1. monoclinic AlTaO4 (space group C2/m), (010) surface plane, AlTaO4-terminated, with AlTaO4 beneath, from the bulk band edges: DFT-HSE06 VBM depth below vacuum 8.1 eV
2. TixZr1−xO2 (x = 0.95) (space group Pbca), randomly substituted solid solution: DFT-HSE06 computed energy band gap 3.9 eV [experiment: undoped Ti0.95Zr0.05O2 (alloy, rutile, P42/mnm): optical gap = 2.81 eV (ceramic, diffuse reflectance Tauc plot)]
3. tetragonal BaMg2Pt2 (space group I4/mmm), (101) surface plane, terminated by a half layer of Ba, with Mg beneath: DFT-r2SCAN outward displacement of the outermost Ba atoms relative to the slab centre -0.17 angstrom
4. LaMoN3 (space group R3c), (11-20) surface, ending in half a plane of N over half a plane of N and N, from the bulk band edges: DFT-HSE06 E_vac − E_CBM 3.7 eV
5. rhombohedral Zr6ON (space group R32), neutral v_O center, O-rich: DFT-r2SCAN E_f 6.2 eV
6. monoclinic KBaYSi2O7 (space group P2_1/c), v_Ba center: r²SCAN with HSE06 band edges (remark: further charges may be stable) charge-state transition level (2-/1-) referenced to the VBM 1.72 eV, charge-state transition level (2-/1-) under the CBM 4.77 eV
7. orthorhombic Ag2Zr(SeO3)2F2 (space group Cmce), (131) surface plane, F-terminated, with SeO2 beneath, from the bulk band edges: DFT-HSE06 E_vac − E_CBM 3.3 eV
8. monoclinic Hg2SnS2Br2 (space group P2_1/c), (100) surface plane, Br-terminated, with Hg beneath, from the bulk band edges: DFT-HSE06 E_vac − E_CBM 3.7 eV
9. hexagonal Nd3UO6Cl3 (space group P6_3/m), (11-20) surface plane, Cl-terminated, with Cl, a half layer of Nd, 2 O and Nd beneath: DFT-r2SCAN outward displacement of the outermost Cl atoms relative to the slab centre 0.02 angstrom
10. monoclinic InGaZnO4 (space group P2/m), Hf_In-v_O pair, an ordered alloy: PBE0 complex binding energy (Hf_In^{•} + v_O^{••} → (Hf_In-v_O)^{•••}, energy released on pairing) -0.44 eV, complex binding energy (Hf_In^{•} + v_O^{×} → (Hf_In-v_O)^{•}, energy released on pairing) -0.34 eV
11. tetragonal Rb3PdH5 (space group P4/mbm), Cu_i center: r²SCAN with HSE06 band edges charge-state transition level (1-/0) referenced to the VBM 3.49 eV, charge-state transition level (1-/0) under the CBM 0.31 eV
12. hexagonal-diamond Ge (space group P63/mmc), (0001) surface, ending in Ge over Ge: DFT-r2SCAN outward displacement of the outermost Ge atoms relative to the slab centre 0.00 angstrom